First-principles data

1. orthorhombic TaRuPtPd intermetallic (Pmmm): TM DOS near EF (about ±0.2 eV) 0.648 states/eV per atom, mean Fermi speed 3.450 10⁵ m/s
2. Hf3GeSn2 (P3m1): LDA DOS near EF (about ±0.2 eV) 0.701 states/eV per atom